DFT results

Crystal	Symmetry	System	Method	Remark	Result
cubic boron phosphide (BP)	F-43m, cubic	under (111)[11-2] shear, all other stress components relaxed	r²SCAN	not checked against measurements; another distortion may set in much earlier	engineering shear strain at peak shear stress 42 %
second transition state in the aqueous cleavage of the Si-Si bond of SiH(OSiH3)2-SiH3 (a cluster model of silicon's native oxide) by water (helped by H3PO4)	-	3 further explicit waters, etchant at 1 mol/L, associative path; at this point: Si-Si breaks and 2 H transfers	B3LYP-D4/C-PCM	-	Si–Si_LG distance (LG: leaving group) 3.068 Å; magnitude of the imaginary vibrational frequency 131 1/cm